Task: estimate the DFT (PBEsol) result for Zr3Co5Si [P-3m1].
Answer: bulk modulus B_0 203 GPa

Q: What does DFT (PBEsol) give for Ni2 Ta1 Te3 [P21/m]?
A: The bulk modulus B_0 is 33 GPa.